Calculated properties

According to r2SCAN-D4//ωB97X-D3(BJ), the reactant complex of the gas-phase abstraction Sb(N(CH3)2)3 + NH2 → Sb(CH3NCH2)(N(CH3)2)2 + NH3 (doublet) (remark: not checked against measurements) has an enthalpy change from the free reactants at 298 K of -78.9 kJ mol⁻¹. At the r2SCAN level, a Zn atom (bonded to 4 O; 3.91 Å from the defect) at an O vacancy with one H 2.6 Å away (charge -1; as H on metal; the missing O was bonded to 1 Ga and 2 Zn; the metals nearest to the vacant site are Zn at 1.4 Å, Zn at 1.5 Å, Zn at 1.8 Å, Ga at 2.5 Å and Zn at 2.9 Å) in amorphous gallium-zinc oxide (1:5 Ga:Zn) (remark: such values missed their lab check; a learned potential made the glass; it may ionize in a larger cell; metals trap two of the electrons, and in HSE06 such forms are almost never as stable as charge +1) shows a C_Q (e²qQ/h) of ⁶⁷Zn of -14.7 MHz and a quadrupole asymmetry parameter η of 0.66. According to rev-vdW-DF2//r2SCAN+rVV10, the etch step (*N)Si(OH)3 + H2O(g) + H2O(g) → *NH + H2O(g) + Si(OH)4(g) (H2O breaking the last Si-N back bond, with a second H2O as the proton's relay; once the site has reacted with 2 H2O) on amorphous Si3N4 with 4.3 NH2 and 4.3 NH per nm² (at the Si that starts bonded to O at 1.63, O at 1.64, O at 1.64 and N at 1.71 Å, whose 1.71 Å bond breaks, 1.16 nm² cell) (remark: r2SCAN+rVV10 missed its lab check on barriers; its edge-sharing tetrahedra may be unusually reactive; one patch of a glass that a learned potential made; one site of one small amorphous model; the surface is metastable, as it has a lower form) has an activation energy from the adsorbed state of 1.64 eV, a barrier height relative to the separated reactants of 0.47 eV, a reverse barrier height measured from the adsorbed product state of 1.59 eV and a maximum energy increase from any state to any later state along the reaction path, counting desorption of 1.72 eV. At the r2SCAN-D4//ωB97X-D3(BJ) level, the product complex of the gas-phase abstraction Ru(C6H6)(chd) + F → Ru(cyclo[CH2CHCHCHCHCH])(C6H6) + HF (doublet; chd: 1,3-cyclohexadiene) (remark: not checked against measurements) shows an enthalpy change from the free reactants at 298 K of -243.4 kJ mol⁻¹. According to r2SCAN on r2SCAN+rVV10 geometries, intact adsorbed LaCp3 on Cu(111) (clean surface) (coverage 1.14 per nm²) (remark: at best metastable, as a reacted form is lower) has an adsorbate-modified work function of 4.43 eV. According to r2SCAN, an O atom (bonded to 2 In and 2 Ga; 2.47 Å from the defect) at an O vacancy holding two H (charge 0; as two H on metals; the missing O was bonded to 3 In and 1 Ga; nearest metals Ga at 2.1 Å, In at 2.2 Å, In at 2.2 Å, In at 2.3 Å and In at 3.6 Å) in amorphous indium-gallium oxide (3:1 In:Ga) (remark: such values missed their lab check; a learned potential made the glass) has a nuclear quadrupole coupling constant C_Q of ¹⁷O of -3.33 MHz and a quadrupole asymmetry parameter η of 0.57. At the DD-r2SCAN level, the complex formed by Si on the Hf site and Si on the Hf site in zircon-type hafnium orthosilicate (in its lowest form at each charge) (remark: not checked against measurements) shows a lowest principal elastic dipole moment at charge 0 (positive sign: defect expands the lattice) of -48.4 eV, a P2 (q = 0), elastic dipole tensor eigenvalue with P1 ≤ P2 ≤ P3 (positive for expansion) of -12.4 eV and an elastic dipole tensor, max. principal value (q = 0, > 0 for expansion) of 4.4 eV. According to r2SCAN-D4/SMD//B3LYP-D4, the aqueous oxidation of the Si-Ge bond of SiH(GeH3)(OH)-GeH3 (a cluster model of SiGe) by H2SO5 (3 further explicit waters, etchant at 1 mol/L, its parts already together, multistep oxidation) (remark: this method missed its lab check; ωB97M-V's barriers for Ge and SiGe are far above those from measured etch rates) has a Δ‡G at 25 °C (greatest increase from the reactants or any preceding local minimum) of 67.4 kJ mol⁻¹ and a decadic logarithm of the Eyring–Polanyi rate per bond in s⁻¹ at 25 °C with the pre-formed etchant complex at 1 mol dm⁻³ of 1.0. At the r2SCAN level, Ga on As's site next to S on As's site in zinc-blende GaAs (space group F-43m) (charge 0, Cs symmetry) shows a S–Ga separation averaged over 4 neighbours of the defect's sulfur atom (64-site supercell, single-k-point sampling) of 2.482 Å and a total spin magnetic moment of 1 μ_B. At the ωB97M-V/C-PCM//B3LYP-D4 level, the aqueous cleavage of the Ti-O bond of Ti(OH)2F-OTi(OH)3 (a cluster model of TiO2) by acid hydrolysis with H3O⁺ (3 further explicit waters, etchant at 1 mol/L, hydrolysis) (remark: this method missed its lab check; includes the metal's uptake of water; the metal may hold too few waters; forms with a further bridge, which can be much lower, were left out) shows a ΔG of the reactant complex vs. separated reactants (25 °C) of -45.2 kJ mol⁻¹, a transition-state Gibbs energy with respect to the separated reactants (Ti–O scission, 25 °C) of 13.2 kJ mol⁻¹ and a relative free energy of the product complex (PC) at 25 °C, with the sum of the isolated reactants set to zero of -0.7 kJ mol⁻¹. At the r2SCAN with semicore states level, the 12 In atoms in amorphous indium-gallium oxide (1:5 In:Ga) (defect-free, quenched sample 8) (remark: such values missed their lab check, which had only other elements; a learned potential made the glass) shows an absolute indium-115 quadrupolar coupling C_Q averaged over all indium atoms of 241 MHz, an average absolute nuclear quadrupole coupling constant (C_Q) of ¹¹⁵In for the 5 sites with 5-fold oxygen coordination of 248 MHz and an average absolute nuclear quadrupole coupling constant (C_Q) of ¹¹⁵In for the 6 sites with 6-fold oxygen coordination of 234 MHz. At the HSE06 on r2SCAN+rVV10 geometries level, held-flat layered hexagonal AlN with 6.25% O substituting on the anion sublattice and 2.08% charge-compensating vacancies on the cation sublattice (clamped to the wurtzite phase's (0001) plane at -1% biaxial strain, Al47N45O3 cell) (remark: this method missed its lab check) shows a theoretical bandgap (counting any defect levels) of 5.05 eV. According to PBEsol, Ruddlesden-Popper-type Ba₄Ti₃O₁₀ ((001) film at +2% biaxial strain, space group Fmm2, the ideal Ruddlesden-Popper cell's axes a ≤ b, single domain at 0 K and fixed strain) (remark: the same calculation in r2SCAN+rVV10 missed its lab check; the cell is polar, so this may be a frozen ferroelectric's response) has a minimum principal static relative permittivity of 25.5, an intermediate principal static dielectric constant of 29.9 and a largest principal static dielectric constant of 40.1. According to r2SCAN+rVV10, a (001)-oriented polar orthorhombic Hf₀.₅Zr₀.₅O₂ film (space group Pca2_1) between two short-circuited RuAl(110) electrodes (8 cation planes thick, ordered alloy, CsCl-type RuAl strained to fit the film, abrupt single-domain model, polarization counted from cubic fluorite, with 1/2 O removed and 1/2 N added for each outermost cation at its top interface, polarized away from the top interface, planes counted from the interface that the polarization points away from) (remark: not checked against measurements) has a local density of states at the Fermi energy in cation plane 1 of 0.089 per eV per cation, a local density of states at the Fermi energy in cation plane 2 of 0.0048 per eV per cation, a local density of states at the Fermi energy in cation plane 3 of 0.00033 per eV per cation, a local density of states at the Fermi energy in cation plane 4 of 2.8e-05 per eV per cation, a local density of states at the Fermi energy in cation plane 5 of 3.9e-05 per eV per cation and a local density of states at the Fermi energy in cation plane 6 of 0.00046 per eV per cation. At the r2SCAN on HSE06 geometries level, the complex formed by O on the N site and O on the N site in w-aluminum nitride (charge +1, spin 1/2, about Cs symmetry, nucleus: N with 4 Al at 1.88 to 1.89 Å, 1.88 Å from the atom with the most spin) (remark: this charge is never the stable one) shows a ¹⁴N nuclear quadrupole coupling constant of -0.39 MHz and a local spin population from Voronoi analysis of 0.051 electrons. According to r2SCAN on HSE06 geometries, the complex formed by O on the C site and Ga on the Si site in 4H-silicon carbide (4H polytype, charge 0, spin 1/2, on the hexagonal site of Si and the quasi-cubic site of C, about C1 symmetry, nucleus: C with 4 Si at 1.88 to 1.89 Å, 4.58 Å from the atom with the most spin) has a local spin population from Voronoi analysis of 0.018 electrons. According to RPBE, B diffusion within the Σ5 symmetric tilt grain boundary with (310) boundary plane and [001] tilt axis in fcc Rh (remark: the same calculation in r2SCAN missed its lab check) has a segregation energy from the Rh lattice interior, most stable bulk site as reference (negative = stable segregation) of -0.92 eV. At the HSE06 level, Al on Zr's site next to C on O's site in monoclinic ZrO2 (space group P21/c) (in its lowest form at each charge) (remark: not checked against measurements) shows a lowest principal value of the defect elastic dipole, q = +1, Fermi energy at the valence-band maximum (expansion positive) of -7.9 eV, a middle eigenvalue of the elastic dipole tensor, charge state +1, EF at the valence band maximum (positive for lattice expansion) of -2.4 eV and a P1 in the +1 charge state for EF = Ev (elastic dipole principal values ordered P1 ≥ P2 ≥ P3, positive for dilatation of the crystal) of 8.1 eV. At the ωB97M-V//ωB97X-D3(BJ) level, the gas-phase ligand exchange Pt(MeCp)(CH3)3 + SiH(CH3)3 → PtH(MeCp)(CH3)2 + Si(CH3)4 (remark: not checked against measurements) shows an enthalpy change from reactants to products at 298 K of -62.3 kJ mol⁻¹, a ΔG_rxn (100 °C, 1 bar) of -60.0 kJ mol⁻¹, a ΔG_rxn (200 °C, 1 bar) of -59.9 kJ mol⁻¹, a ΔG_rxn (300 °C, 1 bar) of -59.9 kJ mol⁻¹ and a ΔG_rxn (400 °C, 1 bar) of -60.0 kJ mol⁻¹. At the RPBE on rescaled r2SCAN geometries level, an extra N atom in amorphous TiN (in one cell, at the most stable site, with nearby atoms Ti 1.97, Ti 2.01, Ti 2.06, Ti 2.18, Ti 2.37 Å away, without zero-point energy) (remark: not checked against measurements; a most stable site has a host atom moved to another place, and a lower one may have been missed; a learned potential made the glass) shows an energy change per atom on dissolving from N₂ gas into the most stable site of -1.75 eV. According to TASK on r2SCAN+rVV10 geometries, a shorted capacitor of wurtzite Al0.67Sc0.33N (0001) between Mo(110) electrodes (8 cation planes thick, ordered alloy with zigzag chains of the rarer cation, at +1% biaxial strain, bcc Mo strained to fit the film, abrupt single-domain model) (remark: the same calculation in r2SCAN+rVV10 missed its lab check; includes any change in the interface's bonding) has an electron barrier with polarization pointing away from the electrode minus that with it pointing toward the electrode of -0.34 eV. At the rev-vdW-DF2 level, the reaction Ru(dmpd)2* → Ru(CH3C(CH)CHC(CH2)CH3)(dmpd)* + H* on Ru(10-15) precovered with 5.9 O per nm² (1.69 nm² cell, dmpd: 2,4-dimethylpentadienyl) (remark: the layer rearranges into a higher form than its reference, and a lower one may exist; the search may have missed a lower arrangement of the layer) shows a carbon-hydrogen distance in the activated complex (bond being broken) of 1.57 Å, a modulus of the imaginary harmonic frequency of the transition structure on a rigid slab of 939 cm-1, a net charge on the adsorbate at the saddle point (Bader partitioning) of -0.41 e and a zero-point energy contribution to the forward activation barrier of -0.15 eV. According to r2SCAN with half a core hole, an O atom (neighbours Zn at 2.03 Å (which has 4 O), In at 2.08 Å (5 O), Zn at 2.09 Å (5 O), In at 2.20 Å (6 O)) in a-InGaZnO (In:Ga:Zn = 1:3:6) (defect-free, quenched sample 5, 1 eV broadening, energy scale calibrated to ZnO's measured peak) (remark: such values missed their lab check; a learned potential made the glass) has an O K-edge absorption onset at a cross section of 0.25 Mb of 531.38 eV, a centroid energy of the O K-edge absorption spectrum between 528 and 548 eV of 538.50 eV, a X-ray absorption peak energy Ep (O K edge, 1st of 2 peaks) of 534.2 eV and an absorption peak position E_peak at the O K edge (peak 2 of 2) of 538.5 eV. According to r2SCAN, an O atom (bonded to 3 Ga; 3.24 Å from the defect) at an O vacancy holding one H (charge -1; as H on metal; the missing O was bonded to 3 Ga; nearest metals Ga at 1.9 Å, Ga at 1.9 Å, Ga at 2.0 Å, Ga at 2.6 Å and Ga at 3.2 Å) in amorphous Ga2O3 (remark: such values missed their lab check; a learned potential made the glass; metals trap two of the electrons) has a nuclear quadrupole coupling constant C_Q of ¹⁷O of 5.77 MHz and a quadrupole asymmetry parameter η of 0.71. At the HSE06 level, the complex formed by Mn on the Ga site and Cd on the Ga site in alpha-gallium(III) nitride (charge -1, spin 2, about Cs symmetry, nucleus: Cd with 4 N at 2.17 to 2.22 Å, part of the defect, 3.1 Å from the atom with the most spin) (remark: the isotropic part lacks core polarization) shows a Fermi contact coupling constant of ¹¹¹Cd of -14.3 MHz and a b(¹¹¹Cd) [A∥ = a + 2b] of 0.37 MHz. At the ωB97M-V//ωB97X-D3(BJ) level, gaseous Hf(SiH3)(NMe2)3 (name: tris(dimethylamido)(silyl)hafnium) (remark: not checked against measurements; the ion is at best metastable) shows a vertical detachment energy (VDE) of the anion of 0.41 eV. According to rev-vdW-DF2, Mo(N(CH3)2) adsorbed on Si-terminated Mo3Si(110) precovered with 14.8 Si per nm² (1.35 nm² cell) (remark: the layer has a lower arrangement that the search missed) has a total net Bader charge summed over the adsorbate atoms of 0.28 e, a ΔΦ (after minus before adsorption) of -0.51 eV and a top harmonic vibrational frequency of the adsorbed species of 3005 cm-1. According to PBEsol on HSE06 geometries, the complex formed by a substitutional Ga dopant and a substitutional Au dopant in diamond cubic silicon (charge +1, spin 1/2, about Cs symmetry, nucleus: Si with 3 Si at 2.33 to 2.37 Å and 1 Au at 2.44 Å, 4.09 Å from the atom with the most spin, mean of 2 alike) (remark: rough, as it's sensitive to the k-mesh; the isotropic part lacks core polarization) has an isotropic ²⁹Si hyperfine parameter A_iso of -13.9 MHz and an axial component b of the ²⁹Si hyperfine tensor (A∥ = a + 2b) of -6.72 MHz. According to binary-encounter-Bethe (BEB) theory on Hartree-Fock orbitals with an ωB97M-V threshold, gaseous Ti(OMe)3(OSiMe3) (name: trimethoxo(trimethylsiloxo)titanium) (remark: not checked against measurements) has a total electron-impact ionization cross section at 70 eV of 28.4 Å², a total electron-impact ionization cross section at 100 eV of 28.3 Å², a total electron-impact ionization cross section at 200 eV of 23.2 Å², a total electron-impact ionization cross section at 500 eV of 13.9 Å² and a total electron-impact ionization cross section at 1000 eV of 8.52 Å². At the r2SCAN on r2SCAN+rVV10 geometries level, a C atom (bonded to H, 2 C and Mg; one of 5 alike) of adsorbed MgCp2 (with a ligand detached from its metal) on clean NiSi(010) surface (indexed in Pnma with b as the shortest axis) (coverage 0.89 per nm²) (remark: the thin slab distorts; the surface is metastable, as it has a lower form; partly dissociated, with a bond stretched by over 18%; at best metastable, as a reacted form is lower; a charge-transfer final state, so the main line may lie higher) shows a net Bader charge of the core-ionized carbon atom, core-hole charge included of -1.30 e and a Bader electrons gained by the adsorbate upon core-hole creation (overestimates the charge transfer) of 0.50. According to r2SCAN+rVV10, polar orthorhombic (Pca21) HfO2 with In on 6.25% of the cation sites and compensating vacancies on 1.56% of the O sites (clamped to the polar phase's (111) plane at 0% biaxial strain, in its own lowest orientation, one quasi-random Hf30In2O63 cell) (remark: not checked against measurements) has a theoretical bandgap (counting any defect levels) of 3.94 eV. According to rev-vdW-DF2, the band of the O-H stretch of hydrogen-bonded OH bonded to two Al (2 modes per cell) at the reacting site before the step O-H* + Ru(EtCp)2 → O-Ru(EtCp)* + EtCpH on α-Al₂O₃(0001) (hydroxylated, bridging OH: 15.3 nm⁻²) (1.4 nm² cell) (remark: such values missed their lab check in r2SCAN+rVV10) has an intensity-weighted centroid of the harmonic frequencies of 3428 cm-1.